Within r²SCAN, YZrRh2 (Fm-3m) is found to have a bulk modulus B_0 of 142 GPa.